Simulation summary

Formula, Symmetry, observed, Functional, Calculated band gap [eV]
B1 strontium monoselenide, -, "band gap 3.81 eV (NaCl structure, 2 K, indirect, X-Gamma)", vdW-DF3-opt2, 2.1
chalcopyrite copper aluminium ditelluride, -, band gap 2.06 eV, HSE06, 2.2
pyrochlore Re2Cd2O7, -, "band gap 0 eV (pyrochlore, a metal, no gap)", PBE0, 0.0
orthorhombic VAgRb2S4, Fddd, -, B3LYP, 2.8